DFT results

OFR2 run on Mg2RuSn (P63/mmc, no. 194), neutral magnesium-on-ruthenium antisite (Mg_Ru), 32-atom cell (remark: doubtful: the average over energy may be far from the value at the Fermi level itself, and can even change the other way) finished: density of electronic states g(E) within roughly 0.4 eV on either side of the Fermi level = 0.532 states/eV per atom
DFT (PBEsol) run on TiCoAl (I4mm) finished: density of electronic states g(E) within roughly 0.4 eV on either side of the Fermi level = 0.938 states/eV per atom
MS0 run on CaAgF4 (I4/mcm, no. 140), bromine on the fluorine site (Br_F), 1 in 16 (remark: doubtful: the average over energy may be far from the value at the Fermi level itself, and can even change the other way) finished: density of electronic states g(E) within roughly 0.4 eV on either side of the Fermi level = 0.417 states/eV per atom
HSE06 hybrid DFT run on Mg4La2PtCu (Amm2, no. 38) finished: density of electronic states g(E) within roughly 0.4 eV on either side of the Fermi level = 0.474 states/eV per atom
vdW-DF-C09 run on ScPt5Pd2 (I4/mmm, no. 139), neutral scandium vacancy defect (Vac_Sc), 32-atom cell finished: density of electronic states g(E) within roughly 0.4 eV on either side of the Fermi level = 0.994 states/eV per atom
HISS run on V4Cr3Ga (P4/mmm, no. 123) finished: density of electronic states g(E) within roughly 0.4 eV on either side of the Fermi level = 0.507 states/eV per atom
r2SCAN meta-GGA run on AgSO4 (silver(II) sulfate) (I-4, no. 82), nitrogen on the oxygen site (N_O), 1 in 16 finished: density of electronic states g(E) within roughly 0.4 eV on either side of the Fermi level = 0.314 states/eV per atom
r2SCAN meta-GGA run on WCoNi2 (I-4m2), neutral Co vacancy, 32-atom cell finished: density of electronic states g(E) within roughly 0.4 eV on either side of the Fermi level = 0.717 states/eV per atom